DFT results

Calculations on a shorted capacitor of polar (Pca21) Hf0.5Zr0.5O2 (001) between W(110) electrodes (8 cation planes thick, ordered alloy, bcc W strained to fit the film, abrupt single-domain model, polarization counted from cubic fluorite, with Ti in place of all the outermost cations at its top interface, polarized away from the top interface, planes counted from the interface that the polarization points away from) with r2SCAN+rVV10 (remark: not checked against measurements) yield a polar cation–anion off-centring along the film normal in cation layer 2 of 0.28 Å, a polar cation–anion off-centring along the film normal in cation layer 3 of 0.29 Å, a polar cation–anion off-centring along the film normal in cation layer 4 of 0.30 Å, a polar cation–anion off-centring along the film normal in cation layer 5 of 0.30 Å, a polar cation–anion off-centring along the film normal in cation layer 6 of 0.31 Å and a polar cation–anion off-centring along the film normal in cation layer 7 of 0.31 Å.
Calculations on a shorted capacitor of polar (Pca21) HfO2 (001) between Co-ended CoSi2(001) electrodes (8 cation planes thick, fluorite-type CoSi2 strained to fit the film, abrupt single-domain model, polarization counted from cubic fluorite, planes counted from the interface that the polarization points away from) with r2SCAN+rVV10 (remark: not checked against measurements; the electrode is strained by up to 5.6%) yield a polar cation–anion off-centring along the film normal in cation layer 2 of 0.34 Å, a polar cation–anion off-centring along the film normal in cation layer 3 of 0.35 Å, a polar cation–anion off-centring along the film normal in cation layer 4 of 0.35 Å, a polar cation–anion off-centring along the film normal in cation layer 5 of 0.35 Å, a polar cation–anion off-centring along the film normal in cation layer 6 of 0.36 Å and a polar cation–anion off-centring along the film normal in cation layer 7 of 0.39 Å.